First-principles data

[PBEsol ΔSCF on r2SCAN+rVV10 geometries] bare Mo(110), Si atom (bonded to 2 H, and to 3 Mo of the surface) of intact adsorbed SiH4, coverage 0.89 per nm² (remark: its lab check passed, but had no case like this; partly dissociated, with a bond stretched by over 18%; at best metastable, as a reacted form is lower): BE(Si 2p3/2) relative to the Fermi edge with single-line experimental calibration = 100.14 eV
[PBEsol on HSE06 geometries] sinoite (disilicon dinitride oxide), N vacancy (V_N), charge +2, spin 1/2, about C1 symmetry, nucleus: Si with 1 O at 1.59 Å and 2 N at 1.69 to 1.70 Å, with the most spin (remark: this charge is never the stable one): spin density integrated over the atom's Voronoi cell = 0.329 electrons
[ωB97M-V//r2SCAN+rVV10] methylated a-SiO2 slab modeling SiOCH, bearing 2.8 Si-CH3 groups and 1.4 OH groups per nm², inhibitor layer of HCOOH (bound by HCOOH + OH* → CHO2* + H2O), 1.45 nm² cell (remark: r2SCAN+rVV10 missed its lab check on layers' densities and losses; another form might fill its gaps; one patch of a glass that a learned potential made; the full layer is unfavourable at 200 °C and 100 Pa; the slab may have a lower form): θ_sat, until sites run out or further molecules gain over 0.5 eV less than the first = 1.4 molecules per nm²
[r2SCAN] amorphous InGaZnO4, O atom (neighbours Ga at 1.83 Å (which has 4 O), Zn at 1.87 Å (4 O), Zn at 2.05 Å (5 O), Zn at 2.24 Å (5 O); 3.67 Å from the defect) at an O vacancy holding one H (charge -1; as H on metal; the missing O was bonded to 2 In and 1 Zn; nearest metals In at 2.0 Å, In at 2.1 Å, Zn at 2.4 Å, Ga at 2.8 Å and Ga at 2.9 Å) (remark: such values missed their lab check; a learned potential made the glass; metals trap two of the electrons, and in HSE06 such forms are almost never as stable as charge +1; the sign means little, as η is near 1): ¹⁷O quadrupolar coupling constant C_Q = 1.81 MHz, η (EFG) = 0.92
[TASK] N on O's site with added H near the interface of amorphous HfO2 on amorphous InGaZn4O7, 0.5 Å into the amorphous InGaZn4O7 from interface 1 (remark: one site in one model; a metastable level in HSE06; the glass itself may hold the carrier; the passivant doesn't stay bonded at the defect; its depth differs with its charge; the same calculation in HSE06 missed its lab check): (+2/+1) charge transition level above the VBM of amorphous InGaZn4O7 = 0.94 eV, (+1/0) charge transition level above the VBM of amorphous InGaZn4O7 = 0.19 eV
[PBEsol on HSE06 geometries] monoclinic HfO2(001) on amorphous SiO2, O vacancy (charge +2; 1.8 Å into the monoclinic HfO2 from the interface; nearest its centre are O at 1.5 Å, O at 2.2 Å and Hf at 2.2 Å) in a stack (remark: atoms' shifts narrowly missed their lab check; one small model of the interface; atoms move off their sites): defect-induced O 1s core-level binding energy shift (initial-state approximation, single atom at 3.3 Å from the defect centre, lower-valued of 2 groups there) = 0.74 eV, initial-state ΔBE(O 1s) due to the defect (single atom, higher ΔBE of 2 site types 3.3 Å from defect center) = 0.89 eV, initial-state Hf 4f XPS shift produced by the defect at a single atomic site 3.5 Å from its center = 0.75 eV, defect-induced O 1s core-level binding energy shift (initial-state approximation, single atom at 3.5 Å from the defect centre, lower-valued of 2 groups there) = 0.69 eV, initial-state ΔBE(O 1s) due to the defect (single atom, higher ΔBE of 2 site types 3.5 Å from defect center) = 1.04 eV
[r2SCAN] zinc-blende InP [F-43m], Si on P's site, charge -1: off-center displacement of Si = 0.00 Å
[r2SCAN with semicore states] amorphous In2O3, O atom (bonded to 4 In at 2.05 to 2.24 Å), defect-free, quenched sample 2 (remark: such values missed their lab check; a learned potential made the glass): ¹⁷O quadrupolar coupling constant C_Q = -1.96 MHz
[PBEsol on r2SCAN geometries] interstitial Ca in amorphous Si4O5N2, mean over cells' lowest sites (remark: not checked against measurements; a learned potential made the glass): trap level Et − Ev (2+/0) = 1.75 eV
[ωB97X-D3(BJ)] gaseous AlH2F⁻, doublet, anion of: fluorodihydridoaluminium: Al Hirshfeld charge = -0.11 e, Hirshfeld partial charge on each hydrogen atom = -0.25 e, F Hirshfeld charge = -0.40 e, Hirshfeld Nα − Nβ for the Al atom = 0.85, Hirshfeld atomic spin population of each H = 0.06, Hirshfeld Nα − Nβ for the F atom = 0.04
[ωB97M-V//ωB97X-D3(BJ)] gas-phase DEA reaction IrOBr4 + e⁻ → IrOBr3 + Br⁻ (remark: not checked against measurements): thermochemical reaction threshold ΔE(0 K) = -2.48 eV
[ωB97M(2)//PBE0-D3(BJ)] gas-phase reaction Zr(MeCp)2Me(OMe) → Zr(MeCp)2HMe + HCHO (remark: not checked against measurements; the saddle lies below the separated products): single-step enthalpy barrier at 298 K = 231.9 kJ mol⁻¹
[transition-state theory on optB88-vdW//r2SCAN+rVV10] bare W(110), bis(cyclopentadienyl)dimethylhafnium adsorbed on a full inhibitor layer of butylphosphonic acid (bound by BuPO3H2 → PC4H10O3* + ½ H2; 5.4 per nm²), 1.48 nm² cell, gas at 10 Pa (remark: not checked against measurements; with estimated vibrations): log10(equilibrium coverage) of the molecularly adsorbed species at 250 °C, as a fraction of sites and with reactions neglected = -7.3
[LC-ωPBE-D3(BJ)/SMD//B3LYP-D4] H3PO4-induced splitting of MoO2(OH)-OMoO2OH (MoO3 model cluster) at its Mo–O bond under aqueous conditions, 3 further explicit waters, etchant at 1 mol/L, a path on which the metal first binds the new group (remark: this method missed its lab check; the metal has fewer neighbors than in many solids, so may react far more easily than its film; the metal may hold too few waters; ωB97M-V's barriers on metals are below measured ones; forms with a further bridge, which can be much lower, were left out): Gibbs energy of activation at 25 °C taken as the largest increase from the reactants or any preceding minimum = 21.4 kJ mol⁻¹, log10 of the per-bond transition state theory rate in s⁻¹ at 25 °C in 1 M etchant = 9.0
[r2SCAN+rVV10] antiparallel bilayer HfS2 with eclipsed interfacial anions (AbC CbA stacking), at -4% biaxial strain, sites lettered from the bottom, anions in capitals (remark: not checked against measurements): energy difference relative to the AbC AcB stacking configuration = 60.12 meV per unit cell, interlayer spacing d (between the facing atomic planes) = 3.554 Å
[RPBE on rescaled r2SCAN geometries] nickel monosilicide [Pnma], free-standing (010) slab, 1.17 nm thick,, 7 atomic layers, with 3.5 N atoms/nm² adsorbed in an ordered layer on the top face, 300 K, current along [100] (remark: not checked against measurements): G_ball/W = 6.66 G₀/nm, ballistic conductance per unit cross-sectional area = 0.435 ×10¹⁵ S/m², ballistic conductance per area normalized to the bulk value = 0.682, electrical conductivity normalized to the bulk value for the same constant relaxation time = 0.432, ballistic conductance normalized to the clean-film value in the same crystallographic direction = 0.746
[rev-vdW-DF2] Me2O adsorbed on bare Cu(111), coverage 1.14 per nm², intact (remark: the same calculation in r2SCAN+rVV10 missed its lab check): electronic adsorption energy ΔE_ads, exothermic negative = -0.44 eV
[PBE0-D3(BJ)] gaseous MoEt5: dipole moment of the molecule, μ = 1.45 D, E(HOMO) = -5.39 eV, calculated HOMO–LUMO gap = 4.21 eV, E_ZPVE = 851.6 kJ mol⁻¹, standard molar entropy at 298 K = 561 J/(mol K), harmonic vibrational frequency of the most intense IR band = 3027 1/cm
[transition-state theory on RPBE//r2SCAN+rVV10] bare Co(0001), reaction MoCl3* → MoCl2* + Cl* (further dissociation; following MoCl5 → MoCl4* + Cl* and then MoCl4* → MoCl3* + Cl*; the grafted Mo is bonded to five Co of the surface), 0.84 nm² cell (remark: not checked against measurements; the reference surface isn't in its lowest form): log₁₀ of the first-order rate constant for crossing the barrier from the start of the path, in s⁻¹, at 100 °C = 10.8, log₁₀ of the first-order rate constant for crossing the barrier from the start of the path, in s⁻¹, at 200 °C = 11.2, log₁₀ of the first-order rate constant for crossing the barrier from the start of the path, in s⁻¹, at 300 °C = 11.5, log₁₀ of the first-order rate constant for crossing the barrier from the start of the path, in s⁻¹, at 400 °C = 11.7
[HSE06 + Boltzmann transport with a constant mean free path] LuOs2Si2 [I4/mmm], r2SCAN structure (remark: the same calculation in r2SCAN missed its lab check): ordinary RH at 295 K (H ∥ a, low-field limit, negative if electron-like) = 1.83 ×10⁻¹⁰ m³/C, low-field ordinary RH (295 K, H ∥ c) = 2.64 ×10⁻¹⁰ m³/C, ordinary Hall effect (OHE) coefficient averaged over orientations at 295 K (weak field, negative for electrons) = 2.10 ×10⁻¹⁰ m³/C
[r2SCAN+rVV10] slab model of the orthorhombic Pca21 Hf0.5Zr0.5O2 (011) surface (free-standing, 8 cation layers), polar axis c, Hf and Zr in alternate planes, with 3 HCl taken up on each face per 37 Å² cell (remark: not checked against measurements; it may have no barrier to the lower form; some molecules are loosely bound and turn easily; sensitive to the arrangement of H; only metastable): vacuum level on the side the polarization points toward minus that on the opposite side = -2.20 eV
[ωB97M-V/SMD//B3LYP-D4 with no outer waters] C2H2O2S²⁻ in aqueous solution, singlet; ligand, in any protonation state: thioglycolate: most negative donor-atom IAO charge = -0.82 e
[r2SCAN] amorphous In-Ga-Zn oxide (In:Ga:Zn = 2:2:1), O atom (bonded to 1 In, 2 Ga and 1 Zn; to 2 In and 2 Ga without the defect; 3.26 Å from the defect) at interstitial H (charge -1; as a hydroxyl; nearest metals Zn at 2.5 Å, In at 2.6 Å, In at 2.6 Å, Zn at 2.9 Å and Ga at 3.0 Å) (remark: not checked against measurements; a learned potential made the glass; metals trap two of the electrons, and in HSE06 such forms are almost never as stable as charge +1; includes a lasting rearrangement of the glass; without the cell's charged background, about 0.2 eV higher per unit of positive charge; with the core hole its sign may differ): initial-state contribution to the O 1s binding energy shift from the average over O atoms in the defect-free film = 0.69 eV, initial-state O 1s core-level shift (CLS) from the same atom's binding energy in the pristine structure = 0.29 eV
[BEEF-vdW on rev-vdW-DF2 geometries] bare monoclinic WO3(001), ordered monolayer of the phosphonic acid C6H7O3P (R-PO(OH)2 → RPO3H* + H*, R = phenyl, H* on a surface anion) (remark: not checked against measurements; a small difference, which magnifies errors; at one density or more, protons moved, so the layer isn't quite the equation's product): reaction energy per additional molecule as coverage goes from 1.84 to 3.69 nm⁻² (negative if favourable) = -1.4 eV
[rev-vdW-DF2] Nb on B's site in free-standing monolayer h-BN: stable charge state at midgap Fermi level = 0.00 e
[PBEsol at r2SCAN's lattice] baddeleyite-type hafnium oxide, Lu-C pair (Lu_Hf–C_O), charge +3, at a 3-fold site of O, C1 symmetry, local vibrational mode: the 2nd highest of 3, an asymmetric O-C-O stretch (remark: its lab check passed, but had no case like this; the structure may be metastable in r2SCAN): harmonic frequency = 1159 1/cm
[ωB97X-D3(BJ)] gaseous SF2Cl, name: chlorodifluorosulfur: energy of zero-point vibrations = 0.172 eV
[rev-vdW-DF2] solid Cu2(C7H12N3)2 (C7H12N3 has SMILES C1CN=C2[N-]CCCN2C1), molecular crystal, space group P21/c, 2 formula units per primitive cell: ρ_calc = 1.752 g/cc, cell edge length parallel to the unique axis = 12.288 Å, lowest Γ-point optical phonon wavenumber = 27 1/cm
[transition-state theory on optB88-vdW//r2SCAN+rVV10] bare Si(100), with buckled dimers (p(2×2)), reaction SiH3Cl → SiH3* + Cl*, 1.18 nm² cell, gas at 10 Pa (remark: r2SCAN+rVV10 missed its lab check on sticking probabilities; a lower path may exist; with estimated vibrations): log10 of the site-normalised net rate (s⁻¹) at 150 °C, parallel reactions not considered = 3.4, log10 of the site-normalised net rate (s⁻¹) at 250 °C, parallel reactions not considered = 2.9, log10 of the site-normalised net rate (s⁻¹) at 350 °C, parallel reactions not considered = 2.6, log10 of the site-normalised net rate (s⁻¹) at 450 °C, parallel reactions not considered = 2.3
[r2SCAN-D4//rev-vdW-DF2] GeF4(s), molecular crystal, space group I-43m, 1 formula unit per primitive cell (remark: the same calculation in rev-vdW-DF2 missed its lab check on differences between like compounds; melting and decomposition are ignored): log10 of the -175 °C saturation vapor pressure in Pa = -11.8, log10 of the -125 °C saturation vapor pressure in Pa = -3.3, log10 of the -75 °C saturation vapor pressure in Pa = 0.9, log10 of the 25 °C saturation vapor pressure in Pa = 4.9, sublimation temperature T_sub at a vapour pressure of 1 mmHg = 221 K
[HSE06+rVV10 on r2SCAN+rVV10 geometries] Cr adatom on a free-standing 1T-TiS2 monolayer containing a single top-layer S vacancy (remark: the same calculation in r2SCAN+rVV10 missed its lab check): transition-state energy relative to the isolated atom, for passage through the sheet = -0.83 eV, energy at the top of the pass-through path measured from the adatom state on the pristine monolayer = 1.90 eV
[TASK on r2SCAN geometries] Ge-site-doped SiGe (F-43m) with 7.3×10²⁰ Al atoms per cm³ (3.12% of that sublattice), ordered alloy, periodic array of neutral dopants, at the undoped r2SCAN lattice, no spin-orbit coupling (remark: not checked against measurements): energy separation of the L valley from the lowest conduction band minimum in the undoped crystal = 0.541 eV, doping-induced shift of the L valley relative to the conduction band edge = 0.028 eV